First-principles data

We ran PBEsol on LaTa2Ge2 [I4/mmm] and found that its DOS within ~0.2 eV of EF is 0.331 states/eV per atom. We ran TM on manganese aluminum [Pm-3m] (+1.5% strain applied along the [111] axis) and found that its DOS within ~0.2 eV of EF is 0.973 states/eV per atom, its mean magnitude of the group velocity on the Fermi surface is 2.749 10⁵ m/s, its spin polarization near EF is -81.48 %, its largest local spin magnetic moment μ_spin is 1.908 μB, its strain energy is 1.901 meV atom⁻¹ and its longitudinal stress in uniaxial tension (+) or compression (−) is 4.490 GPa. In the lab, unstrained MnAl (τ, P4/mmm) shows an ordered moment of 1.94 μB (for Mn). We ran TM on Ga2Bi2Se5 [P-3m1] and found that its DOS within ~0.2 eV of EF is 0.200 states/eV per atom. When V4W3 [I4/mmm] is calculated with AM05, the DOS within ~0.2 eV of EF is 1.039 states/eV per atom. We ran HSE12 on ZrNbP2 [P-6m2] (P = 5 GPa) and found that its DOS within ~0.2 eV of EF is 0.445 states/eV per atom and its mean magnitude of the group velocity on the Fermi surface is 4.977 10⁵ m/s. When Mn2FePtPd2 [P4mm] is calculated with WC (remark: not the ground state), the DOS within ~0.2 eV of EF is 0.621 states/eV per atom, the spin polarization near EF is -52.67 % and the largest local spin magnetic moment μ_spin is 3.768 μB. When Pd3AgCu2Au2 [R3m] is calculated with PBEsol, the DOS within ~0.2 eV of EF is 0.383 states/eV per atom. When SrAgPb [P-62m] is calculated with r2SCAN, the DOS within ~0.2 eV of EF is 0.416 states/eV per atom, the Hill shear modulus is 20.35 GPa, the E_VRH is 52.47 GPa, the elastic stiffness coefficient c11 is 69.53 GPa, the elastic stiffness coefficient c12 is 25.51 GPa and the elastic stiffness coefficient c13 is 31.68 GPa. We ran HSE06 on Sc2Ni6B [Fm-3m] (+2.4% strain applied along the [110] axis) and found that its DOS within ~0.2 eV of EF is 0.455 states/eV per atom, its strain energy is -3.740 meV atom⁻¹ and its longitudinal stress in uniaxial tension (+) or compression (−) is -0.529 GPa. We ran r2SCAN on RhNiCu3Al5 [P4mm] and found that its DOS within ~0.2 eV of EF is 0.297 states/eV per atom. When GdSn [Pm-3m] is calculated with r2SCAN, the DOS within ~0.2 eV of EF is 1.054 states/eV per atom, the mean magnitude of the group velocity on the Fermi surface is 4.535 10⁵ m/s, the spin polarization near EF is 48.99 % and the largest local spin magnetic moment μ_spin is 6.982 μB. We ran HSE06 on ordered YSe0.8S0.2 [I4/mmm] (at the lattice parameters of La5Se4S) and found that its DOS within ~0.2 eV of EF is 0.500 states/eV per atom. When TiP-type HfAs is calculated with rVV10, the DOS within ~0.2 eV of EF is 0.317 states/eV per atom. We ran PBEsol on Sm4SbSe3 [I4/mmm] (under biaxial strain of -1% in the (001) plane) and found that its DOS within ~0.2 eV of EF is 4.776 states/eV per atom, its spin polarization near EF is 98.80 %, its largest local spin magnetic moment μ_spin is 5.590 μB, its strain energy is 2.387 meV atom⁻¹ and its average of the two in-plane principal stresses (tension taken as positive) is -1.530 GPa. We ran PBEsol on Ru2Te3 [R-3] and found that its DOS within ~0.2 eV of EF is 0.777 states/eV per atom. When WC-type niobium(III) nitride ([11-20]–[1-100] shear strain: +3%) is calculated with MVS, the DOS within ~0.2 eV of EF is 0.061 states/eV per atom.